Crystal & Symmetry & Case & Method & Remark & Result \\
\hline
a free-standing (-111) film of 6 cation layers cut from monoclinic (P21/c) ZrO2 & - & with 2 H2O taken up on each face per 44 Å² cell & LDA on r2SCAN+rVV10 geometries & not checked against measurements; sensitive to the arrangement of H & magnitude of the vacuum-level step across the film 0.00 eV \\
hydrogen-free a-SiOC containing 9 at.% carbon (Si₄₂C₁₀O₆₄ cell) & - & one HCl molecule, at one cell's bottleneck, in a ring of 8 Si, 2 C and 6 O atoms, centred 1.79 Å from the nearest atom of the undisturbed glass, closest contact H to O 1.58 Å & transition-state theory on r2SCAN+rVV10 & not checked against measurements; the glass is a bond-switching model; may hold only below about 10^4 Pa; for the intact gas, which may also react with the glass; uncertain by an order of magnitude or more; a real film may be far more permeable & base-10 logarithm of the gas permeability of that cell in mol/(m·s·Pa) at 25 °C in the dilute limit -86.0 \\
gas-phase ion-pair formation e⁻ + Hthd → (CH3)3CC(OH)CHCO⁻ (rearranged) + tBu⁺ + e⁻ & - & parent molecule: 2,2,6,6-tetramethyl-3,5-heptanedione (enol) & PBE0-D3(BJ)//ωB97X-D3(BJ) & not checked against measurements & thermodynamic threshold (T = 0 K) 7.40 eV \\
a-In–Ga–Zn–O with cation ratio In:Ga:Zn = 4:1:1 & - & H atom (neighbours In at 1.86 Å (which has 5 O), In at 1.89 Å (5 O); nearest O at 2.33 and 2.45 Å) at an O vacancy holding one H (charge -1; as H on metal; the missing O was bonded to 3 In and 1 Ga; nearest metals In at 1.6 Å, In at 1.7 Å, In at 2.5 Å, In at 3.3 Å and In at 3.4 Å) & r²SCAN & such values missed their lab check, which had only other elements; a learned potential made the glass; it may ionize in a larger cell; metals trap two of the electrons, and in HSE06 such forms are almost never as stable as charge +1 & nuclear quadrupole coupling constant C_Q of ²H 0.051 MHz; electric-field-gradient (EFG) asymmetry η 0.57 \\
a free-standing (100) film of 6 cation layers cut from monoclinic (P21/c) Hf0.5Zr0.5O2 & - & Hf and Zr in alternate planes, with 2 H2O taken up on each face per 27 Å² cell & r2SCAN+rVV10 & not checked against measurements & average metal–oxygen bond distance for surface O bonded to 2 cations 2.02 Å; average Bader charge of surface O_2c -1.26 e; average metal–oxygen bond distance for surface O bonded to 4 cations 2.20 Å; average Bader charge of surface O_4c -1.36 e; mean d(M–OH) for surface OH bonded to 1 cation 2.09 Å; mean net Bader charge of OH attached to 1 cation at the surface -0.67 e \\
H interstitial in amorphous In-Ga-Zn-O (In:Ga:Zn = 4:2:3) & - & mean over sites, Fermi level at the conduction band minimum, against ½H2 & HISS & a learned potential made the glass; not checked against measurements; some of its traps are shallow in r2SCAN, and may ionise in a larger cell & E_f (q = -1) 0.48 eV \\
Ga₂Y & P6/mmm, no. 191 & r2SCAN structure & LAK + Boltzmann transport with a constant relaxation time & the same calculation in r2SCAN missed its lab check on Hall coefficients for a constant mean free path; the lattice has imaginary phonons at 295 K in one or more functionals & ordinary Hall coefficient for B ∥ a and ωcτ ≪ 1 at 295 K (RH < 0 for electrons) 1.70 ×10⁻¹⁰ m³/C; ordinary Hall resistivity per unit field ρH/B at 295 K for weak B along c (negative for electron-like conduction) 3.54 ×10⁻¹⁰ m³/C; low-field ordinary Hall constant at 295 K, averaged over field directions (positive if hole-like) 2.31 ×10⁻¹⁰ m³/C \\
amorphous InGaZnO₄ with a low mass density of 5.53 g cm⁻³ & - & In atom (with a share of the trapped electrons; neighbours O at 2.17, 2.22, 2.23 and 2.27 Å; nearest metal Ga at 2.73 Å; 1.53 Å from the defect) at an O vacancy (charge 0; the missing O was bonded to 2 In and 1 Ga; nearest metals In at 1.5 Å, Ga at 1.7 Å, In at 2.5 Å, Zn at 3.2 Å and In at 3.5 Å) & r²SCAN & a learned potential made the glass & number of s electrons gained within the atom's sphere on introducing the defect 0.10 \\
O/Cu(111) with 9.1 O atoms nm⁻² adsorbed on the originally clean surface & - & reaction H2O(g) → O(surface) + H2(g), 0.66 nm² cell & rev-vdW-DF2//r2SCAN+rVV10 & r2SCAN+rVV10 missed its lab check; a rebuilt layer, which a real surface needn't reach & integral reaction energy at this coverage, averaged from zero coverage 0.85 eV \\
the gas-phase reaction LaEt3 → LaHEt2 + C2H4 & - & - & transition-state theory on ωB97M-V//PBE0-D3(BJ) & not checked against measurements; the saddle lies below the separated products & log10 of the high-pressure-limit rate constant in s⁻¹ at 200 °C 4.2; log10 of the high-pressure-limit rate constant in s⁻¹ at 300 °C 5.9; log10 of the high-pressure-limit rate constant in s⁻¹ at 400 °C 7.0 \\
a free-standing (010) film of 4 cation layers cut from polar orthorhombic (Pca21) HfO2 & - & polar axis c, in-plane lattice relaxed, with areas as cut, bare & r2SCAN+rVV10 & not checked against measurements & average metal–oxygen bond distance for surface O bonded to 2 cations 1.97 Å; average Bader charge of surface O_2c -1.23 e; average metal–oxygen bond distance for surface O bonded to 4 cations 2.21 Å; average Bader charge of surface O_4c -1.37 e \\
Co(CO)₂ on the Co/Si-terminated (100) surface of CoSi at an initial SiCl coverage of 8.5 nm⁻² & - & 1.17 nm² cell & rev-vdW-DF2 & this method missed its lab check on clean surfaces; the layer rearranges into a higher form than its reference, and a lower one may exist; the search may have missed a lower arrangement of the layer & formation energy w.r.t. Co(s) + CH₄(g) + H₂O(g) + H₂(g) 3.39 eV; change in adsorbate binding energy from the clean surface (positive = weakened, negative = strengthened) 1.12 eV \\
W & Im3̄m, no. 229 & isolated 1.35 nm thick (110) slab, 6 atomic layers, 300 K, current along [1-1-1], by projection on atomic spheres & r²SCAN & - & ballistic conductance projected onto layer 1 from the top, normalized to the total 25.2 %; ballistic conductance projected onto layer 2 from the top, normalized to the total 11.9 %; ballistic conductance projected onto layer 3 from the top, normalized to the total 12.9 % \\
O at the coincidence interface of Ir(111) with β-Si3N4(0001) & - & one solute atom per 1.60 nm², matched at 25:3 surface cells, rotated by 30°, Si3N4 strained by 3.2% and 3.2% & GGA-PBEsol & the same calculation in r2SCAN missed its lab check; an idealized interface, with no sites tried inside the Si3N4; includes a transfer of charge that parted faces wouldn't have & change in ideal work of separation per segregant atom, Rice-Wang thermodynamic model, segregant on the Si₃N₄ fracture surface (negative if embrittling) 0.98 eV \\
NiCl2(10-14) & - & reaction Ni(N2H4)* + N2H4(g) → Ni(N2H4)2* at a top Ni atom (originally bonded to 5 Cl), 1.44 nm² cell & HSE06-D3(BJ)//r2SCAN+rVV10 & not checked against measurements & energy change on ligand uptake -1.63 eV \\
bare Ru(0001) & - & Cl atom (bonded to Ta) of intact adsorbed TaCl5, coverage 0.99 per nm² & PBEsol ΔSCF on r2SCAN+rVV10 geometries & not checked against measurements; a charge-transfer final state, so the main line may lie higher & Cl 2p3/2 BE shift (adsorbate-free surface's work function added, ref. Ta-bound Cl in TaCl₅ gas, 2.27 Å from its non-H neighbor) -3.23 eV \\
β-ZrF4(100) with one added ZrF4 unit & - & ligand transfer F* + SiCl2(CH3)2 → Cl* + SiFCl(CH3)2, which hands Cl to the added Zr atom (originally bonded to 6 F), 1.54 nm² cell & ωB97M-V//r2SCAN+rVV10 & not checked against measurements & E_ads before reaction (negative = bound) -0.66 eV; energy of the separated products relative to the separated reactants 0.02 eV; energy of the adsorbed products relative to the separated reactants, before desorption -0.90 eV; energy change on desorption of the gaseous product 0.92 eV; ΔEr between separated reactants and separated products, surface in its lowest-lying structure found -0.17 eV \\
gaseous Ru(acac)2(CO)2 & - & name: bis(acetylacetonato)dicarbonylruthenium & ωB97M-V//ωB97X-D3(BJ) & not checked against measurements & vertical ionization energy 7.94 eV; ionization energy (adiabatic) 7.38 eV; adiabatic electron affinity Eea 0.75 eV; vertical detachment energy of the anion 2.41 eV \\
amorphous Y₂Si₂O₇ network & - & reaction Y-O + HF → Y-F + H-O of one molecule with one Y-O bond, mean over 3 typical bonds & PBE0-D3(BJ) on r2SCAN+rVV10 geometries & the same calculation in r2SCAN+rVV10 missed its lab check on reaction energies; a learned potential made the glass; the search is unsure in glasses with a metal; many such bonds gave no path; at some sites the attacked bond doesn't fully break & reaction energy ΔE referenced to the isolated molecule and the bare glass, negative if favorable -0.50 eV \\
otherwise clean GaAs(001)-c(4×4)β & - & reaction CH3* → CH3(g) (desorption of a radical) at a surface As atom, a neighbouring As bears nothing, the dimer is the middle one of its block, 1.28 nm² cell & r2SCAN+rVV10 & not checked against measurements & desorption energy 1.17 eV \\
strontium-doped wurtzite ZnO (16.7% of cation sites) & - & stress-free, one quasi-random Zn40Sr8O48 cell, single domain & r2SCAN+rVV10 & this method missed its lab check & d33 19.8 pm/V; d31 -9.4 pm/V; d15 -16.7 pm/V; substrate-clamped piezoelectric response d33,f along c 8.33 pm/V \\
atomic Br adsorbed on Si-terminated C49-TiSi2(021) (axes a < c < b) & - & - & RPBE//rev-vdW-DF2 & the same calculation in rev-vdW-DF2 missed its lab check on binding energies & harmonic-oscillator adsorption free energy at 10 Pa, 200 °C -1.72 eV; harmonic-oscillator adsorption free energy at 10 Pa, 300 °C -1.51 eV; harmonic-oscillator adsorption free energy at 10 Pa, 400 °C -1.30 eV \\
a-Si₃N₄ slab terminated by NH₂ (4.3 nm⁻²) and NH (4.3 nm⁻²) & - & MoCl5 adsorbed on a full inhibitor layer of benzenethiol (bound by PhSH + NH2* → C6H5S* + NH3; 3.4 per nm²), less one molecule per cell,, 1.16 nm² cell & transition-state theory on rev-vdW-DF2//r2SCAN+rVV10 & not checked against measurements; one patch of a glass that a learned potential made; the slab has a lower form; with estimated vibrations & activation energy of non-dissociative desorption at 400 °C (Arrhenius) 1.07 eV; log10(k_des/s⁻¹) for molecular desorption at 250 °C 8.7; log10(k_des/s⁻¹) for molecular desorption at 400 °C 11.0; log10(k_des/s⁻¹) for molecular desorption at 550 °C 12.5 \\
a-SiO₂ (4.1 OH/nm²) & - & N,N-dimethylaniline adsorbed, 1.45 nm² cell, gas at 10 Pa & transition-state theory on r2SCAN+rVV10 & not checked against measurements; one patch of a glass that a learned potential made; the slab has a lower form & log10 of the fractional coverage of physisorbed or chemisorbed intact molecules in equilibrium with the gas at 250 °C, not counting reactions -3.8 \\